DFT results

r²SCAN run on Sr2PtO4 (Cmmm), on the lattice of Ca2PtO4 finished: static dielectric constant ε0 = 11.3
HSE12s run on CuZn2Si (copper zinc silicide) (Pmm2, #25), in the CuZn2Al lattice finished: electronic density of states near the Fermi level (within about 0.2 eV) = 0.307 states/eV per atom
r²SCAN run on Pt3Ge (platinum germanide) (Pm-3m, #221), in the Ni3Ge lattice finished: electronic density of states near the Fermi level (within about 0.2 eV) = 0.256 states/eV per atom, mean Fermi velocity ⟨vF⟩ = 5.089 10⁵ m/s
PBEsol+DMFT run on intermetallic V5FeRu2 (Cmmm, #65) finished: long-time d-shell moment in the paramagnet (maximum over sites) = 0.578 Bohr magnetons, maximum instantaneous local moment of a d shell = 1.864 Bohr magnetons, quasiparticle mass renormalization = 1.396